Compound & Space group & Method & Calculated band gap [eV] \\
\hline
Ti6SiC2F6 & P-31m & rev-vdW-DF2 & 0.0 \\